Computed values

## CdPbSe2 (P6_3mc)
HSE06@PBE results
calculated widest gap near the Fermi level: 1.646 eV
calculated gap between filled and empty levels: 1.646 eV

## MnFe5Pd2 (Pmmm), neutral Fe vacancy (next to 10 Fe and 4 Pd), 32-atom cell
DFT-PBEsol results
mean outward shift of the defect site's first shell of neighbours: -0.027 Å
largest shift of a host atom: 0.135 Å